DFT results

Within BEEF-vdW, Sr2CaGaN3 (P4/mmm) is found to have an E_f of -0.61 eV/atom.
Ti2PtLiIn2 (P-6m2) was studied in MACE-MPA-0 (machine-learned potential), where its E_f equals -0.35 eV/atom.